| Compound | Method | r_W–S (new bond in product 1) [angstrom] | First-product Mayer bond order for the newly created W–S bond | net atomic charge of W in the first product by Hirshfeld partitioning [e] | Newly formed H–Br bond distance in product 2 [angstrom] | Mayer bond order of the second product's new hydrogen–bromine bond |
|---|---|---|---|---|---|---|
| the gas-phase protolysis WBr5 + CH3SH → W(CH3S)Br4 + HBr | ωB97X-D3(BJ) | 2.23 | 1.48 | 0.37 | 1.42 | 0.99 |